Calculated properties

compound  space group  functional  electron effective mass [electron masses]
monoclinic Cd1 Mn1 Se2  Cm, #8  LAK  0.22